Within PBEsol+D3, OI2 in I41/amd (at 0.5 GPa) is found to have a density of states within about 0.4 eV of the Fermi level of 0.700 states/eV per atom.